Calculated properties

According to a mean-field microkinetic model on r²SCAN+rVV10//rev-vdW-DF2 (worse than guessing on published processes), thermal ALD of MoSi2 on Mo/Si-terminated tetragonal MoSi2(110) from Mo(PF3)6, then Si2Cl6, then H2 (doses: 10 Pa for 2 s then 100 Pa for 10 s then 100 Pa for 10 s, with 5 s purges) (remark: this model missed its lab check; some by-products' volatility is assumed; no growth of MoSi2; that may be false, as this functional puts deposition too far uphill) has a net Mo GPC at 400 °C of 0.00 atoms/nm² and a net Si GPC at 400 °C of 0.00 atoms/nm².

According to a mean-field microkinetic model on RPBE//rev-vdW-DF2 (worse than guessing on published processes), thermal ALD of Mo on Mo(111) using CpMo(CO)2(NO) followed by HCOOH (doses: 10 Pa for 2 s then 100 Pa for 10 s, with 5 s purges) (remark: this model missed its lab check; the precursor already loosens a ligand as it lands; the model has no sink for the precursor's carbon, so any that stays limits growth; saturation is unsure, as dense layers rebuild the surface; self-limited growth, with solid Mo2C favoured) has a net Mo GPC at 200 °C of 0.40 atoms/nm² and a net Mo GPC at 300 °C of 0.92 atoms/nm².